We ran r2SCAN on a (10-10)-oriented surface of 6H-perovskite Ru2ZnBa3O9 (terminated by half a layer of Ba2Zn2 over O) and found that its outward relaxation of surface Ba atoms relative to the slab center is -0.15 Å and its outward relaxation of surface Zn atoms relative to the slab center is -0.62 Å. We ran r2SCAN on a random alloy of Co2Fe0.75V0.25Al (Fm-3m) and found that its ⟨d_NN(Co–Fe)⟩ is 2.46 Å and its ⟨d_NN(Co–V)⟩ is 2.45 Å. We ran r2SCAN on the V_{Pd}^× defect in monoclinic PdCuP2O7 (#15) (μ_Pd at the Pd-rich limit) and found that its formation enthalpy is 3.04 eV. When the P_{S} defect in rhombohedral TmCsS2 (#166) is calculated with HSE06 (remark: further charges may be stable; 4f levels left out), the E(3+/+) - E_VBM is 0.62 eV, the E_CBM - E(3+/+) is 2.39 eV, the E(+/0) - E_VBM is 1.10 eV, the E_CBM - E(+/0) is 1.91 eV, the E(0/-) - E_VBM is 1.31 eV and the E_CBM - E(0/-) is 1.69 eV. We ran r²SCAN+rVV10 with HSE06 band edges on the V_{Sc} defect in triclinic ScPSe3S (#2) (growth conditions giving the lowest defect formation energy) and found that its formation energy in the -3 charge state with the Fermi level at the valence band maximum is 5.98 eV. We ran r²SCAN with HSE06 band edges on interstitial Se in Zn4SeS3 (R3m) and found that its number of unpaired spins in charge state +2 is 0.00, its number of unpaired spins in charge state +1 is 1 and its number of unpaired spins in charge state 0 is 0.00. When LiClO2 (P42/ncm) is calculated with HSE06, the calculated monolayer band gap is 5.34 eV. When a (0001)-oriented surface of CdI2-type vanadium(II) chloride (terminated by Cl over V) is calculated with r²SCAN+U+rVV10, the magnetization integrated within the sphere around each topmost V atom is 2.48 μ_B. When the V_{Si}^× defect in orthorhombic CrZrSi2 (#55) (Wyckoff site 4h, x = 0.04, y = 0.62, z = 0.5, silicon-rich growth) is calculated with r2SCAN, the formation enthalpy is 2.25 eV. When Cl on S's site in ZnP2S6 (C2/c) (site 8f at 0.11 0.09 0.59, in the growth that favours it most) is calculated with r²SCAN with HSE06 band edges, the defect formation energy at mid-gap is 1.04 eV. When a (0001)-oriented surface of hexagonal Hg2Ca (#191) (terminated by half a layer of Hg over Ca) is calculated with r2SCAN, the vacuum work function is 3.66 eV. We ran r2SCAN on the V_{Ga}^× defect in hexagonal Ga2Y (#191) (μ_Ga at the Ga-rich limit) and found that its formation energy of the unrelaxed defect is 2.19 eV. We ran r²SCAN with HSE06 band edges on Se vacancy in Cu2Al2SeS3 (C2) and found that its ZPL energy for hole capture by the -1 charge state is 1.99 eV, its reorganization energy for hole capture by the q = -1 defect is 0.26 eV, its mean phonon energy ħω for hole capture at q = -1 is 31 meV, its Huang–Rhys factor (lower bound) for hole capture in the -1 charge state is 8.2, its classical nonradiative hole-trapping barrier (defect charge -1 before capture) is 2.92 eV and its E_em (radiative h⁺ capture, initial charge -1) is 1.73 eV. When the Te_{I} defect in rhombohedral Re6Se7I4 (#161) (site 6a: 0 0 0.14) is calculated with r²SCAN+rVV10 with HSE06 band edges (remark: further charges may be stable), the E_ZPL (electron capture, initial charge 0) is 1.76 eV, the Franck–Condon shift for electron capture at charge 0 is 0.08 eV, the luminescence band maximum for radiative capture of an electron by the defect with charge 0 is 1.68 eV and the PL FWHM (300 K, electron capture, initial charge 0) is 0.15 eV. We ran r2SCAN on a (001)-oriented surface of monoclinic Y5Gd11O24 (#5) (terminated by GdO2 over O, 2 Y, O, GdO2, GdO3 and 2 Gd, from the bulk band edges) and found that its ionization potential (IP) is 5.08 eV. When the (101) surface of RbReO4 (I41/a) (ending in Rb over O) is calculated with r2SCAN, the outward relaxation of surface Rb atoms relative to the slab center is -0.19 Å. We ran r2SCAN on tetragonal CuSrTeF (#129) and found that its E_form is -2.12 eV per atom. When a Mn atom occupying an Y lattice site in Sr6Y2Al4O15 (strontium yttrium aluminum oxide) (C2, monoclinic) is calculated with r²SCAN with HSE06 band edges, the E(+/0) - E_VBM is 1.82 eV, the E_CBM - E(+/0) is 3.91 eV, the E(0/-) - E_VBM is 2.86 eV and the E_CBM - E(0/-) is 2.86 eV. When tetragonal ZnSrBa (#129) is calculated with r²SCAN+rVV10, the volume per atom is 39.4 Å^3/atom. We ran r2SCAN on a (0001)-oriented surface of hexagonal K2Cs (#194) (terminated by Cs over K and, on the other side, terminated by 3 K over Cs) and found that its mean surface excess energy per unit area is 0.10 J/m2 and its average of the principal surface stresses (mean of both faces, tension positive) is 0.0 N/m. When interstitial Y in La3YO6 (Ia-3) (in the growth that favours it most) is calculated with r²SCAN with HSE06 band edges, the formation energy in the +3 charge state with the Fermi level at the valence band maximum is -8.09 eV. When the F_{S} defect in orthorhombic TaTlS3 (#62) (4c site at fractional coordinates (0.25, 0.25, 0.79), growth optimized for forming this defect) is calculated with r²SCAN with HSE06 band edges, the defect formation energy at mid-gap is -0.18 eV. We ran r2SCAN on a random substitutional alloy of Y6W0.75Te0.25O12 (#148) and found that its energy of mixing is 0.0 meV per atom, its interaction parameter Ω is 0.003 eV per shared site, its mass per unit volume is 5.79 g/cc and its unit-cell volume increase over the Vegard value is 0.0 %. We ran r2SCAN on a (001)-oriented surface of tetragonal FeCuCa2O3Se (#129) (terminated by half a layer of Cu over Se, from the bulk band edges) and found that its electron affinity (EA) is 4.36 eV.